Simulation summary

| compound | system | functional | remark | result |
|---|---|---|---|---|
| amorphous In-Ga-Zn-O (In:Ga:Zn = 10:1:1) | nearest metal to an H on metal at an O vacancy holding one H (charge +1) | DFT-r2SCAN | such values missed their lab check, which had only other elements; a learned potential made the glass | site-averaged magnitude of C_Q for ¹¹⁵In (15 sites with In in that position) 196 MHz; smallest ¹¹⁵In NMR quadrupolar coupling magnitude C_Q among 15 sites where the atom in question is indium 64 MHz; maximum magnitude of the ¹¹⁵In quadrupolar coupling constant C_Q over 15 In sites 403 MHz; site-to-site variation in the absolute ¹¹⁵In quadrupole coupling constant C_Q (1σ, 15 indium sites) 96 MHz; size of the quadrupole coupling C_Q of ¹¹⁵In, mean over the 10 sites where it's bonded to 4 O and 1 H 202 MHz |
| amorphous In-Zn oxide (In:Zn = 5:1) | metal atom (of those within 4 Å) whose 1s level changes most at an O vacancy (charge +2) | LAK on r2SCAN geometries | such values missed their lab check, which had only other elements; a learned potential made the glass; some sites aren't minima in HSE06; some sites include a lasting rearrangement of the glass | mean magnitude of the ¹¹⁵In quadrupolar coupling constant C_Q over the 4 sites coordinated by 6 O 221 MHz |
| amorphous In-Ga-Zn-O (In:Ga:Zn = 5:1:3) | nearest metal to an H on metal at an O vacancy holding one H (charge +1) | HSE06 on r2SCAN geometries | such values missed their lab check, which had only other elements; a learned potential made the glass; some sites aren't minima in HSE06; some sites include a lasting rearrangement of the glass | site-averaged magnitude of C_Q for ¹¹⁵In (7 sites with In in that position) 226 MHz; smallest ¹¹⁵In NMR quadrupolar coupling magnitude C_Q among 7 sites where the atom in question is indium 89 MHz; maximum magnitude of the ¹¹⁵In quadrupolar coupling constant C_Q over 7 In sites 295 MHz; site-to-site variation in the absolute ¹¹⁵In quadrupole coupling constant C_Q (1σ, 7 indium sites) 74 MHz; size of the quadrupole coupling C_Q of ¹¹⁵In, mean over the 4 sites where it's bonded to 5 O and 1 H 209 MHz |
| amorphous In-Ga-Zn-O (In:Ga:Zn = 4:1:1) | metal with a share of the trapped electrons at interstitial H (charge -1; with two electrons trapped on metals) | HSE06 on r2SCAN geometries | such values missed their lab check, which had only other elements; a learned potential made the glass; some sites may ionize in a larger cell; some sites aren't minima in HSE06; most sites include a lasting rearrangement of the glass; most sites are probably less stable than at charge +1 | mean magnitude of the ¹¹⁵In quadrupolar coupling constant C_Q over the 9 sites coordinated by 5 O 224 MHz |